{"formula": "DyCuPb", "sg": "F-43m, cubic", "xc": "HSE06", "remark": "doubtful: the cells may be in different spin or electronic states, so their differences needn't come from the stated change", "DOS within ~0.4 eV of E_F [states/eV per atom]": 1.353, "spin polarization P close to the Fermi level [%]": -91.96, "maximum local spin moment [μB]": 4.969}
{"formula": "UPt4Cd", "sg": "F-43m, cubic", "xc": "r2SCAN", "remark": "not the ground state", "net magnetic moment μ [μ_B/atom]": 0.36}
{"formula": "TiMo3SSe7", "sg": "Pm, monoclinic", "xc": "r2SCAN+D3(BJ)", "DOS within ~0.4 eV of E_F [states/eV per atom]": 0.350}
{"formula": "Ca3Fe2O5I2", "sg": "I4/mmm, tetragonal", "xc": "r2SCAN", "remark": "doubtful: two programs disagree under PBEsol", "DOS within ~0.4 eV of E_F [states/eV per atom]": 0.188}
{"formula": "TaAgCu", "sg": "P4/nmm", "xc": "PET-OMat-S (machine-learned potential)", "remark": "without LO-TO splitting", "highest optical phonon frequency at Γ [cm-1]": 204}
{"formula": "Y2CoWO6", "sg": "R-3, rhombohedral", "case": "no spin", "xc": "PBEsol", "average volume per atom [Å³ per atom]": 11.1}
{"formula": "C8H8Cl4", "sg": "P21/c", "xc": "rVV10", "calculated band gap [eV]": 3.62}
{"formula": "TiWNi2Si2", "sg": "P21/m, monoclinic", "case": "at 5 GPa", "xc": "r2SCAN", "maximum first-shell bond length around tungsten [angstrom]": 3.205, "volume change [%]": -2.128}